cubic Mg6MnS8 (No. 225); DFT-r2SCAN; mean-field transition temperature T_MF: 11 K; θ_CW: -33 K; magnon bandwidth: 3.8 meV; maximum spin-wave velocity: 3.0 km/s
Ba2Pt4Sn3As (P-4m2); DFT-r2SCAN; L* value: 80; CIELAB a* (+ red, − green): 0.00; b* value: 18; chroma in the CIE L*a*b* colour space: 18
LiRaH3 (Pm-3m); DFT-r2SCAN; average Bader charge of Li: 0.88 e; average Bader charge of Ra: 1.44 e; average Bader charge of H: -0.77 e
tetragonal FeGeNi2 (No. 123); DFT-r2SCAN; interband contribution to ε_2 at 0.5 eV: 58; interband contribution to ε_2 at 0.75 eV: 54; interband contribution to ε_2 at 1 eV: 53; interband contribution to ε_2 at 1.25 eV: 45; interband contribution to ε_2 at 1.5 eV: 44; interband contribution to ε_2 at 2 eV: 36